Computed values

At the r2SCAN+rVV10 level, a (110)-oriented Rb$_2$HgAsI$_6$ surface (space group Fm$\bar{3}$m) shows a work function of 5.0 eV. At the Meep, on r2SCAN level, YCu$_2$Sn$_2$ (space group P4/nmm) shows a WGP extinction ratio at λ = 193 nm of 13.9 dB and a WGP transmittance T at λ = 193 nm of 29 %. According to isotropic Eliashberg theory in r2SCAN, Cu$_2$HfIn (space group Fm$\bar{3}$m) has an isotropic Migdal–Eliashberg critical temperature of 0.0 K. At the DFT-HSE06 level, Cu2MgSiSe2S2 (space group C2) shows a calculated E$_g$^dir of 2.48 eV, a calculated band gap with SOC of 2.45 eV, a crystallographic density D$_x$ of 4.07 g/cc and a decomposition energy (negative if stable) of 8 meV/atom. According to DFT-HSE06, Sc$_2$TeS$_2$ (space group Immm) has a calculated electronic band gap of 1.5 eV. At the DFT-HSE06 level, chalcopyrite BeSnAs$_2$ (space group I$\bar{4}$2d) shows a lattice thermal conductivity κ$_a$ at 300 K (Boltzmann transport, HSE06 hybrid functional) of 28.23 W/mK, a HSE06-BTE κ$_l$ ∥ b at 300 K of 28.23 W/mK, a c-axis κ$_l$ at T = 300 K obtained by solving the BTE at the HSE06 level of 24.99 W/mK, a Λ$_{50}$ at 300 K (phonon BTE, HSE06) of 253.1 nm, a mean lattice contribution to the thermal conductivity at 300 K with all elements monoisotopic (Boltzmann equation, HSE06) of 29.11 W/mK and a four-phonon scattering fraction for heat-carrying phonons at 300 K (BTE, HSE06) of 7.0 %. According to DFT-r2SCAN, a (100)-oriented RhNbO$_4$ surface (space group I4$_1$md) has a VBM depth below vacuum of 6.3 eV. According to DFT-r2SCAN, the (114) surface of BaAlGeF (space group P4/nmm) has a surface formation energy of 0.7 J m⁻². According to DFT-r2SCAN, a (110)-oriented Pd$_4$Ag$_3$ surface (space group Immm) has a surface formation energy of 1.3 J m⁻². According to Eliashberg theory (on r2SCAN's linear response, with PBEsol's spin-orbit correction), Y$_3$SbSe$_2$ (space group Immm) has a r2SCAN λ⟨ω²⟩ with spin-orbit correction where applied of 100 meV² and an ω$_{log}$ (r2SCAN, with any SOC correction) of 12.8 meV. According to DFT-PBEsol, a (01$\bar{1}$3)-oriented Ti$_6$C$_5$ surface (space group P$\bar{3}$m1) has a work function of 4.0 eV. At the r2SCAN+rVV10 level, CuSn$_2$Sb$_3$ (space group R3m) shows an enthalpy of formation of 0.1 eV per atom.